{"compound": "amorphous Al2O3 surface bearing 7.2 OH groups per nm²", "system": "reaction O-H* + butanal → O-(butanal·H)*, surface cell area 1.11 nm², p = 10 Pa", "method": "transition-state theory on ωB97M-V//r2SCAN+rVV10", "remark": "r2SCAN+rVV10 missed its lab check on sticking probabilities; includes a surface proton's move; one patch of a glass that a learned potential made; other bonds change too; the slab has a lower form; with estimated vibrations", "log10(k/s⁻¹) from the adsorbed state at 250 °C": 0.8}
{"compound": "amorphous SiO2 surface bearing 4.1 OH groups per nm²", "system": "reaction MoOF4 → MoOF3* + F* at a full inhibitor layer of acetic acid (bound by AcOH + OH* → C2H3O2* + H2O; 3.4 per nm²), less one molecule per cell,, surface cell area 1.45 nm², p = 10 Pa", "method": "transition-state theory on rev-vdW-DF2//r2SCAN+rVV10", "remark": "not checked against measurements; one patch of a glass that a learned potential made; the slab has a lower form; with estimated vibrations", "log10(k/s⁻¹) from the adsorbed state at 400 °C": 2.0}
{"compound": "bare W(110)", "system": "reaction SiMe(NMe2)3 → SiMe(NMe2)2* + NMe2* (SiMe(NMe2)3 = tris(dimethylamino)(methyl)silane), 1.13 nm² cell, gas at 10 Pa", "method": "transition-state theory on rev-vdW-DF2//r2SCAN+rVV10", "remark": "this method missed its lab check on sticking probabilities", "log10(k/s⁻¹) from the adsorbed state at 250 °C": 12.6, "log10 kr (reverse reaction, kr in s⁻¹) at 250 °C": -5.2, "log10 of the reaction probability per surface collision at 250 °C": 0.0}
{"compound": "Ru(0001) (clean surface)", "system": "reaction Ru(EtCp)(NC4H4) → Ru(EtCp)* + NC4H4* (Ru(EtCp)(NC4H4) = (ethylcyclopentadienyl)(pyrrolyl)ruthenium) at a full inhibitor layer of acetic acid (bound by AcOH → C2H3O2* + ½ H2; 7.6 per nm²), less one molecule per cell,, surface cell area 1.57 nm², p = 10 Pa", "method": "transition-state theory on optB88-vdW//r2SCAN+rVV10", "remark": "not checked against measurements; a surface atom is drawn up, over an unknown barrier; an inhibitor lifts off the surface, over an unknown barrier; from a constrained structure, not a true saddle; includes a rearrangement of the surface; the inhibitors move aside, over an unknown barrier; with estimated vibrations", "log10(k/s⁻¹) from the adsorbed state at 250 °C": -54.4}
{"compound": "amorphous TiO2 with 4.1 OH per nm²", "system": "reaction Ru(tmm)(CO)3 → Ru(tmm)(CO)2* + CO (Ru(tmm)(CO)3 = tricarbonyl(trimethylenemethane)ruthenium) at a full inhibitor layer of butanethiol (bound by BuSH + OH* → C4H9S* + H2O; 2.7 per nm²), 1.46 nm² cell, gas at 10 Pa", "method": "transition-state theory on optB88-vdW//r2SCAN+rVV10", "remark": "not checked against measurements; one patch of a glass that a learned potential made; with estimated vibrations", "log10(k/s⁻¹) from the adsorbed state at 250 °C": -6.5}
{"compound": "bare TiSi2(001) in the C54 phase", "system": "reaction RuCpEt(CO)2 → Ru(C5H5)Et(CO)* + CO* (RuCpEt(CO)2 = dicarbonyl(cyclopentadienyl)(ethyl)ruthenium), surface cell area 1.57 nm², p = 10 Pa", "method": "transition-state theory on rev-vdW-DF2//r2SCAN+rVV10", "remark": "this method missed its lab check on sticking probabilities; a higher saddle may lie on the way; includes a rearrangement of the surface; other bonds change too; the adsorbed molecule has a nearly broken bond; the slab has a lower form", "log10(k/s⁻¹) from the adsorbed state at 250 °C": 11.6}
{"compound": "amorphous HfO2 surface bearing 6.7 OH groups per nm²", "system": "reaction [CH3O3S]* + Hf(NMe2)4 → NMe2* + [CH3O3S]Hf(NMe2)3* (Hf(NMe2)4 = tetrakis(dimethylamido)hafnium) at a full inhibitor layer of methanesulfonic acid (bound by MeSO3H + OH* → CH3SO3* + H2O; 4.2 per nm²), less one molecule per cell,, surface cell area 1.19 nm², p = 10 Pa", "method": "transition-state theory on HSE06-D3(BJ)//r2SCAN+rVV10", "remark": "not checked against measurements; from a constrained structure, not a true saddle; one patch of a glass that a learned potential made; the reference layer relaxed to a lower form; with estimated vibrations", "log10(k/s⁻¹) from the adsorbed state at 250 °C": -1.5}
{"compound": "bare TiN(100)", "system": "reaction Mo(PhEt)2 → Mo(PhEt)* + PhEt* (Mo(PhEt)2 = bis(ethylbenzene)molybdenum) at a full inhibitor layer of ethanol (bound by EtOH → C2H5O* + ½ H2; 6.7 per nm²), 1.78 nm² cell, gas at 10 Pa", "method": "transition-state theory on rev-vdW-DF2//r2SCAN+rVV10", "remark": "not checked against measurements; a structure isn't fully relaxed; a surface atom is drawn up, over an unknown barrier; from a constrained structure, not a true saddle; its electronic state is in doubt; with estimated vibrations", "log10(k/s⁻¹) from the adsorbed state at 250 °C": -68.9}
{"compound": "OH- and NH-terminated β-Si3N4(0001) (6.0 OH/nm², 6.0 NH/nm²)", "system": "reaction O-H* + HfCp2Cl2 → O-Hf(C5H5)Cl2* + CpH (HfCp2Cl2 = dichlorobis(cyclopentadienyl)hafnium), surface cell area 1.50 nm², p = 10 Pa", "method": "transition-state theory on rev-vdW-DF2//r2SCAN+rVV10", "remark": "this method missed its lab check on sticking probabilities; the slab has a lower form; with estimated vibrations", "log10(k/s⁻¹) from the adsorbed state at 250 °C": -1.8}
{"compound": "amorphous MoO3 slab with a surface OH density of 4.1 per nm², modeling the native oxide on molybdenum", "system": "reaction [C4H9S]* + MoCl5 → Cl* + [C4H9S]MoCl4 at a full inhibitor layer of butanethiol (bound by BuSH + OH* → C4H9S* + H2O; 4.1 per nm²), less one molecule per cell,, surface cell area 1.46 nm², p = 10 Pa", "method": "transition-state theory on rev-vdW-DF2//r2SCAN+rVV10", "remark": "not checked against measurements; one patch of a glass that a learned potential made; with estimated vibrations", "log10(k/s⁻¹) from the adsorbed state at 400 °C": 7.7}
{"compound": "amorphous Si2N2O with surface coverages of 1.7 nm⁻² for NH2, 3.4 nm⁻² for OH and 3.4 nm⁻² for NH", "system": "reaction O-[C3H9Si]* + HfCl4 → O-HfCl3* + [C3H9Si]Cl at a full inhibitor layer of (dimethylamino)trimethylsilane (bound by SiMe3(NMe2) + H* → SiC3H9* + C2H7N; 2.5 per nm²), less one molecule per cell,, surface cell area 1.18 nm², p = 10 Pa", "method": "transition-state theory on HSE06-D3(BJ)//r2SCAN+rVV10", "remark": "not checked against measurements; its edge-sharing tetrahedra may be unusually reactive; one patch of a glass that a learned potential made; the slab has a lower form; with estimated vibrations", "log10(k/s⁻¹) from the adsorbed state at 250 °C": -3.7}
{"compound": "bare Co(0001)", "system": "reaction MoOF4 → MoF4* + O*, 0.84 nm² cell, gas at 10 Pa", "method": "transition-state theory on rev-vdW-DF2//r2SCAN+rVV10", "remark": "this method missed its lab check on sticking probabilities; a higher saddle may lie on the way; a lower path may exist; a structure isn't fully relaxed; the adsorbed molecule has a nearly broken bond; with estimated vibrations", "log10(k/s⁻¹) from the adsorbed state at 250 °C": 5.8}
{"compound": "wz-CoO(0001) with 5.7 bridging OH nm⁻², as a model of the native oxide on cobalt", "system": "reaction HfCl4 → HfCl3* + Cl* at a full inhibitor layer of aniline (bound by aniline + OH* → C6H6N* + H2O; 3.6 per nm²), less one molecule per cell,, surface cell area 1.40 nm², p = 10 Pa", "method": "transition-state theory on optB88-vdW//r2SCAN+rVV10", "remark": "not checked against measurements; this method nearly closes the oxide's gap; with estimated vibrations", "log10(k/s⁻¹) from the adsorbed state at 250 °C": 11.2}
{"compound": "hydroxylated monoclinic ZrO2 (-111) surface with a bridging OH density of 4.5 nm⁻²", "system": "reaction O-[C5H13O2Si]* + Hf(NMe2)4 → O-Hf(NMe2)3* + [C5H13O2Si]NMe2* (Hf(NMe2)4 = tetrakis(dimethylamido)hafnium) at a full inhibitor layer of trimethoxy(propyl)silane (bound by Si(nPr)(OMe)3 + H* → SiC5H13O2* + CH4O; 2.3 per nm²), less one molecule per cell,, surface cell area 1.33 nm², p = 10 Pa", "method": "transition-state theory on HSE06-D3(BJ)//r2SCAN+rVV10", "remark": "not checked against measurements; from a constrained structure, not a true saddle; the true top may be higher; with estimated vibrations", "log10(k/s⁻¹) from the adsorbed state at 250 °C": -14.4}
{"compound": "silicon (100) surface, 2×1 dimer reconstruction, with one hydrogen atom on each dimer atom", "system": "reaction Si-H* + aniline → Si-NHPh* + H2, surface cell area 1.18 nm², p = 10 Pa", "method": "transition-state theory on optB88-vdW//r2SCAN+rVV10", "remark": "r2SCAN+rVV10 missed its lab check on sticking probabilities; a lower path may exist; with estimated vibrations", "log10(k/s⁻¹) from the adsorbed state at 250 °C": -5.0}